Calculated properties

Calculations on a NaI(110) slab (space group Fm-3m, No. 225) (film thickness 9.0 Å) with PBE+D3(BJ) yield an E_vac − E_VBM of 5.7 eV. Measurements on NaI (Fm-3m) find an ionisation energy of 7.3 eV (photoemission threshold). Calculations on an AgBa2Sb(110) slab (space group Fm-3m, No. 225) (film thickness 14.8 Å) with HSE06@PBE yield an E_vac − E_VBM of 3.1 eV. With HSEsol, we obtain for the (101) surface of Sc2BiO4Br (space group P4/mmm) (3.6 Å film) an E_vac − E_VBM of 6.5 eV. Calculations on a GaAs(110) slab (film thickness 6.1 Å) with HSE06@PBE yield an E_vac − E_VBM of 5.4 eV. Experiment gives it an ionisation energy of 5.56 eV (single crystal, (110) face, cleaved surface, photoelectric yield).